vacancy on the Si site near the SiO₂-on-4H-SiC(11̄00) interface, in 4H-SiC, 5.6 Å from interface 2, site coordinated by 4 C by HSE06 (remark: one site in one model; a metastable level; the defect moves or rebonds away from this site; this method missed its lab check) → trap energy ET − EV for the +1/0 transition, with EV of 4H-SiC 2.08 eV, ε(+1/0) relative to the conduction band minimum of 4H-SiC, measured downward 1.05 eV, thermodynamic transition level ε(+1/0) relative to the valence band maximum of amorphous SiO₂ 4.57 eV, EC − Et (+1/0, a-SiO₂) 2.90 eV, trap energy ET − EV for the 0/-1 transition, with EV of 4H-SiC 2.06 eV, ε(0/-1) relative to the conduction band minimum of 4H-SiC, measured downward 1.08 eV